{"formula": "Zr₂N", "sg": "I4₁/amd", "xc": "HSE06", "calculated energy band gap [eV]": 0.00}
{"formula": "CoNi₃", "sg": "P4/mmm", "xc": "optPBE-vdW", "calculated energy band gap [eV]": 0.00}
{"formula": "Ti₂MoAl", "sg": "P4/mmm", "case": "(110) facet, slab thickness = 9.1 Å", "xc": "HSEsol+SOC", "calculated energy band gap [eV]": 0.00}
{"formula": "CsNa₂CuS₂", "sg": "I4/mmm", "case": "(100) facet, slab thickness = 7.4 Å", "xc": "HSE12", "remark": "doubtful: the cells may differ in a second way, such as a distortion that only some of them made, so their differences needn't come from the stated change", "calculated energy band gap [eV]": 2.72}
{"formula": "ScNiSi", "sg": "Imma", "xc": "HSE06", "calculated energy band gap [eV]": 0.00}
{"formula": "Ta2MoPt5", "sg": "Cmmm", "xc": "rev-vdW-DF2", "calculated energy band gap [eV]": 0.00}
{"formula": "Ce₂Pd₂Pb", "sg": "P4/mbm", "case": "(100) facet, slab thickness = 7.8 Å", "xc": "r2SCAN+SOC", "calculated energy band gap [eV]": 0.00}
{"formula": "RbLi₂AcBi₂", "sg": "P3̄m1", "case": "(112̄0) facet, slab thickness = 7.3 Å", "xc": "HSE03", "calculated energy band gap [eV]": 0.84}
{"formula": "MgAg₃In₃", "case": "(0001) surface slab, film thickness ~11 Å, plane indexed on the ordered lattice", "xc": "r²SCAN", "calculated energy band gap [eV]": 0.00}
{"formula": "CsLiPbSe₂", "sg": "C2/m", "case": "(010) facet, slab thickness = 9.0 Å", "xc": "HSE03+SOC", "calculated energy band gap [eV]": 2.13}
{"formula": "SnSiS₃", "sg": "R3c", "xc": "GW (G0W0 from HSE06)", "calculated energy band gap [eV]": 1.78}
{"formula": "AcHO₂", "sg": "P2₁", "case": "(100) facet, slab thickness = 8.5 Å", "xc": "HSE06", "calculated energy band gap [eV]": 4.24}